RuXeF7 (P21/c)
functional: r²SCAN+rVV10 shifted to the HSE06 gap
photon energy at which the direct absorption coefficient reaches 1 μm⁻¹: 3.59 eV
calculated E<sub>onset</sub> − E<sub>g</sub>: 0.00 eV
photon energy at which the direct absorption coefficient reaches 10 μm⁻¹: 4.58 eV
α at 589 nm (direct transitions only): 0.00 per μm
ideal PCE at 0.5 μm absorber thickness (direct transitions only): 0.7 %

Tl<sub>2</sub>TcCl<sub>4</sub>F<sub>2</sub> (C2/m, No. 12)
functional: r²SCAN+rVV10 shifted to the HSE06 gap
photon energy at which the direct absorption coefficient reaches 1 μm⁻¹: 2.98 eV
calculated E<sub>onset</sub> − E<sub>g</sub>: 0.22 eV
photon energy at which the direct absorption coefficient reaches 10 μm⁻¹: 3.20 eV
α at 589 nm (direct transitions only): 0.00 per μm
ideal PCE at 0.5 μm absorber thickness (direct transitions only): 4.0 %

BaSr(O<sub>2</sub>)<sub>2</sub> (C2/m, No. 12)
functional: r²SCAN shifted to the HSE06 gap
photon energy at which the direct absorption coefficient reaches 1 μm⁻¹: 4.81 eV
calculated E<sub>onset</sub> − E<sub>g</sub>: 0.11 eV
photon energy at which the direct absorption coefficient reaches 10 μm⁻¹: 5.72 eV
α at 589 nm (direct transitions only): 0.00 per μm
ideal PCE at 0.5 μm absorber thickness (direct transitions only): 0.0 %

AuBrF<sub>6</sub> (P2<sub>1</sub>, No. 4)
functional: r²SCAN+rVV10 shifted to the HSE06 gap
photon energy at which the direct absorption coefficient reaches 1 μm⁻¹: 4.05 eV
calculated E<sub>onset</sub> − E<sub>g</sub>: 0.12 eV
photon energy at which the direct absorption coefficient reaches 10 μm⁻¹: 5.18 eV
α at 589 nm (direct transitions only): 0.00 per μm
ideal PCE at 0.5 μm absorber thickness (direct transitions only): 0.0 %

KCaCrF6 (P-31c)
functional: r²SCAN+U shifted to the HSE06 gap
photon energy at which the direct absorption coefficient reaches 1 μm⁻¹: 6.11 eV
calculated E<sub>onset</sub> − E<sub>g</sub>: 0.05 eV
photon energy at which the direct absorption coefficient reaches 10 μm⁻¹: 8.78 eV
α at 589 nm (direct transitions only): 0.00 per μm
ideal PCE at 0.5 μm absorber thickness (direct transitions only): 0.0 %

Rb4GeSiS6 (Cm)
functional: r²SCAN+rVV10 shifted to the HSE06 gap
photon energy at which the direct absorption coefficient reaches 1 μm⁻¹: 3.91 eV
calculated E<sub>onset</sub> − E<sub>g</sub>: 0.39 eV
photon energy at which the direct absorption coefficient reaches 10 μm⁻¹: 4.79 eV
α at 589 nm (direct transitions only): 0.00 per μm
ideal PCE at 0.5 μm absorber thickness (direct transitions only): 0.2 %

holmium oxysulfate (Ho<sub>2</sub>O<sub>2</sub>(SO<sub>4</sub>)) (C2/c, No. 15)
functional: r²SCAN shifted to the HSE06 gap
remark: 4f levels left out
photon energy at which the direct absorption coefficient reaches 1 μm⁻¹: 7.24 eV
calculated E<sub>onset</sub> − E<sub>g</sub>: 0.10 eV
photon energy at which the direct absorption coefficient reaches 10 μm⁻¹: 7.53 eV
α at 589 nm (direct transitions only): 0.00 per μm
ideal PCE at 0.5 μm absorber thickness (direct transitions only): 0.0 %

RbK3Na2Br6 (C2/m, monoclinic)
functional: r²SCAN+rVV10 shifted to the HSE06 gap
photon energy at which the direct absorption coefficient reaches 1 μm⁻¹: 5.47 eV
calculated E<sub>onset</sub> − E<sub>g</sub>: 0.02 eV
photon energy at which the direct absorption coefficient reaches 10 μm⁻¹: 6.21 eV
α at 589 nm (direct transitions only): 0.00 per μm
ideal PCE at 0.5 μm absorber thickness (direct transitions only): 0.0 %

K<sub>2</sub>LiCu<sub>3</sub>F<sub>12</sub> (C2, No. 5)
functional: r²SCAN shifted to the HSE06 gap
photon energy at which the direct absorption coefficient reaches 1 μm⁻¹: 3.07 eV
calculated E<sub>onset</sub> − E<sub>g</sub>: 0.05 eV
photon energy at which the direct absorption coefficient reaches 10 μm⁻¹: 3.08 eV
α at 589 nm (direct transitions only): 0.00 per μm
ideal PCE at 0.5 μm absorber thickness (direct transitions only): 3.8 %

C<sub>4</sub>H<sub>10</sub>BrNO (P2<sub>1</sub>/c, No. 14)
functional: r²SCAN+rVV10 shifted to the HSE06 gap
photon energy at which the direct absorption coefficient reaches 1 μm⁻¹: 6.21 eV
calculated E<sub>onset</sub> − E<sub>g</sub>: 0.03 eV
photon energy at which the direct absorption coefficient reaches 10 μm⁻¹: 6.58 eV
α at 589 nm (direct transitions only): 0.00 per μm
ideal PCE at 0.5 μm absorber thickness (direct transitions only): 0.0 %

Cd(C<sub>2</sub>H<sub>6</sub>OS)<sub>2</sub>(SCN)<sub>2</sub> (P-1, No. 2)
functional: r²SCAN+rVV10 shifted to the HSE06 gap
photon energy at which the direct absorption coefficient reaches 1 μm⁻¹: 5.31 eV
calculated E<sub>onset</sub> − E<sub>g</sub>: 0.10 eV
photon energy at which the direct absorption coefficient reaches 10 μm⁻¹: 5.60 eV
α at 589 nm (direct transitions only): 0.00 per μm
ideal PCE at 0.5 μm absorber thickness (direct transitions only): 0.0 %

TlBe<sub>2</sub>(BO<sub>3</sub>)F<sub>2</sub> (R32, No. 155)
functional: r²SCAN shifted to the HSE06 gap
photon energy at which the direct absorption coefficient reaches 1 μm⁻¹: 6.48 eV
calculated E<sub>onset</sub> − E<sub>g</sub>: 0.90 eV
photon energy at which the direct absorption coefficient reaches 10 μm⁻¹: 6.72 eV
α at 589 nm (direct transitions only): 0.00 per μm
ideal PCE at 0.5 μm absorber thickness (direct transitions only): 0.0 %

LiHCl<sub>2</sub> (Cm, No. 8)
functional: r²SCAN+rVV10 shifted to the HSE06 gap
photon energy at which the direct absorption coefficient reaches 1 μm⁻¹: 7.23 eV
calculated E<sub>onset</sub> − E<sub>g</sub>: 0.03 eV
photon energy at which the direct absorption coefficient reaches 10 μm⁻¹: 7.63 eV
α at 589 nm (direct transitions only): 0.00 per μm
ideal PCE at 0.5 μm absorber thickness (direct transitions only): 0.0 %

RbTlFe<sub>2</sub>Br<sub>8</sub> (P-1, No. 2)
functional: r²SCAN+U+rVV10 shifted to the HSE06 gap
photon energy at which the direct absorption coefficient reaches 1 μm⁻¹: 3.07 eV
calculated E<sub>onset</sub> − E<sub>g</sub>: 0.11 eV
photon energy at which the direct absorption coefficient reaches 10 μm⁻¹: 3.21 eV
α at 589 nm (direct transitions only): 0.00 per μm
ideal PCE at 0.5 μm absorber thickness (direct transitions only): 3.8 %

SbOF (P21/c)
functional: r²SCAN+rVV10 shifted to the HSE06 gap
photon energy at which the direct absorption coefficient reaches 1 μm⁻¹: 4.53 eV
calculated E<sub>onset</sub> − E<sub>g</sub>: 0.13 eV
photon energy at which the direct absorption coefficient reaches 10 μm⁻¹: 4.72 eV
α at 589 nm (direct transitions only): 0.00 per μm
ideal PCE at 0.5 μm absorber thickness (direct transitions only): 0.0 %

C<sub>15</sub>H<sub>11</sub>IO<sub>2</sub>S (P-1, No. 2)
functional: r²SCAN+rVV10 shifted to the HSE06 gap
photon energy at which the direct absorption coefficient reaches 1 μm⁻¹: 3.49 eV
calculated E<sub>onset</sub> − E<sub>g</sub>: 0.04 eV
photon energy at which the direct absorption coefficient reaches 10 μm⁻¹: 3.56 eV
α at 589 nm (direct transitions only): 0.00 per μm
ideal PCE at 0.5 μm absorber thickness (direct transitions only): 1.3 %

dihydropentaborane (B<sub>5</sub>H<sub>11</sub>) (P2<sub>1</sub>/c, No. 14)
functional: r²SCAN+rVV10 shifted to the HSE06 gap
photon energy at which the direct absorption coefficient reaches 1 μm⁻¹: 5.99 eV
calculated E<sub>onset</sub> − E<sub>g</sub>: 0.22 eV
photon energy at which the direct absorption coefficient reaches 10 μm⁻¹: 6.14 eV
α at 589 nm (direct transitions only): 0.00 per μm
ideal PCE at 0.5 μm absorber thickness (direct transitions only): 0.0 %

K2HfGe2O7 (C2/c)
functional: r²SCAN shifted to the HSE06 gap
photon energy at which the direct absorption coefficient reaches 1 μm⁻¹: 6.17 eV
calculated E<sub>onset</sub> − E<sub>g</sub>: 0.31 eV
photon energy at which the direct absorption coefficient reaches 10 μm⁻¹: 6.81 eV
α at 589 nm (direct transitions only): 0.00 per μm
ideal PCE at 0.5 μm absorber thickness (direct transitions only): 0.0 %

gadolinium sesquioxide (Gd<sub>2</sub>O<sub>3</sub>) (R-3c, No. 167)
functional: r²SCAN shifted to the HSE06 gap
photon energy at which the direct absorption coefficient reaches 1 μm⁻¹: 5.83 eV
calculated E<sub>onset</sub> − E<sub>g</sub>: 0.28 eV
photon energy at which the direct absorption coefficient reaches 10 μm⁻¹: 6.02 eV
α at 589 nm (direct transitions only): 0.00 per μm
ideal PCE at 0.5 μm absorber thickness (direct transitions only): 0.0 %

Cs2RuO3 (P-62c)
functional: r²SCAN+rVV10 shifted to the HSE06 gap
photon energy at which the direct absorption coefficient reaches 1 μm⁻¹: 3.43 eV
calculated E<sub>onset</sub> − E<sub>g</sub>: 0.00 eV
photon energy at which the direct absorption coefficient reaches 10 μm⁻¹: 3.43 eV
α at 589 nm (direct transitions only): 0.00 per μm
ideal PCE at 0.5 μm absorber thickness (direct transitions only): 0.4 %

PtScF7 (P21/c)
functional: r²SCAN shifted to the HSE06 gap
photon energy at which the direct absorption coefficient reaches 1 μm⁻¹: 4.59 eV
calculated E<sub>onset</sub> − E<sub>g</sub>: 0.18 eV
photon energy at which the direct absorption coefficient reaches 10 μm⁻¹: 4.91 eV
α at 589 nm (direct transitions only): 0.00 per μm
ideal PCE at 0.5 μm absorber thickness (direct transitions only): 0.0 %

ilmenite-type sodium manganese trichloride
functional: r²SCAN+U shifted to the HSE06 gap
photon energy at which the direct absorption coefficient reaches 1 μm⁻¹: 5.79 eV
calculated E<sub>onset</sub> − E<sub>g</sub>: 0.42 eV
photon energy at which the direct absorption coefficient reaches 10 μm⁻¹: 6.61 eV
α at 589 nm (direct transitions only): 0.00 per μm
ideal PCE at 0.5 μm absorber thickness (direct transitions only): 0.0 %

MgSn<sub>2</sub>F<sub>6</sub> (P2<sub>1</sub>/c, No. 14)
functional: r²SCAN shifted to the HSE06 gap
photon energy at which the direct absorption coefficient reaches 1 μm⁻¹: 5.38 eV
calculated E<sub>onset</sub> − E<sub>g</sub>: 0.15 eV
photon energy at which the direct absorption coefficient reaches 10 μm⁻¹: 5.55 eV
α at 589 nm (direct transitions only): 0.00 per μm
ideal PCE at 0.5 μm absorber thickness (direct transitions only): 0.0 %

thulium orthovanadate (TmVO<sub>4</sub>) (I4<sub>1</sub>/a, No. 88)
functional: r²SCAN shifted to the HSE06 gap
remark: 4f levels left out
photon energy at which the direct absorption coefficient reaches 1 μm⁻¹: 4.40 eV
calculated E<sub>onset</sub> − E<sub>g</sub>: 0.18 eV
photon energy at which the direct absorption coefficient reaches 10 μm⁻¹: 4.72 eV
α at 589 nm (direct transitions only): 0.00 per μm
ideal PCE at 0.5 μm absorber thickness (direct transitions only): 0.0 %